First-principles data

Calculations on a Hf atom (in C13H17Hf; bonded to 11 C, and to O of the surface) of the adsorbed product of the step O-H* + Hf(MeCp)2Me(OMe) → O-Hf(MeCp)2Me* + MeOH on HfO2(-111) (monoclinic, hydroxylated, 2.3 terminal OH nm⁻² + 2.3 bridging OH nm⁻²) (adsorption density 0.76 nm⁻²) with HSE06 ΔSCF on r2SCAN+rVV10 geometries (remark: its lab check passed, but had no case like this; its calibration, in a metal, may not carry over; the product may have lower forms; less sure for a transition metal in a compound) yield a Hf 4f7/2 core-level binding energy (CLBE, from the surface's pre-adsorption vacuum level, aligned to one measured peak) of 20.45 eV.

With r2SCAN ΔSCF on r2SCAN+rVV10 geometries, we obtain for a Hf atom (bonded to 4 Cl, and to O of the surface) of intact adsorbed HfCl4 on (101) surface of α-cristobalite SiO2 bearing 2.4 trimethylsiloxy and 2.4 OH groups per square nanometer (adsorption density 0.61 nm⁻²) (remark: its lab check passed, but had no case like this; one of several forms of this termination; its calibration, in a metal, may not carry over; less sure for a transition metal in a compound) a Hf 4f7/2 core-level binding energy (CLBE, from the surface's pre-adsorption vacuum level, aligned to one measured peak) of 22.75 eV.